Simulation summary

orthorhombic NbNiTe<sub>5</sub> [Cmcm, orthorhombic], valence-band holes / HSE06 + spin-orbit coupling / S (300 K, doping 1e+18 cm⁻³): 0 uV/K / S (300 K, doping 1e+19 cm⁻³): 0 uV/K / S (300 K, doping 1e+20 cm⁻³): 0 uV/K
tetragonal B<sub>4</sub>Ir<sub>4</sub>Tb [P4<sub>2</sub>/n, tetragonal] / r²SCAN / electric field gradient V<sub>zz</sub> at Ir: 11.7 ×10²¹ V/m² / asymmetry parameter η of the Ir EFG tensor: 0.85 / magnitude of the Ir quadrupole coupling constant: 230 MHz / highest ν<sub>NQR</sub>(Ir): 128 MHz